Simulation summary

Crystal & Symmetry & Case & Functional & Density of states within about 0.4 eV of the Fermi level [states/eV per atom] & Spin polarisation near the Fermi level [%] & Net spin moment of the cell [μB] & Largest spin moment on one atom [μB] \\
\hline
tetragonal Sc$_3$Co$_2$Ga & P4/mmm & Ni dopant on a Co site, sublattice concentration 1/8 & HSE12s & 0.378 & 18.04 & 6.248 & 1.849 \\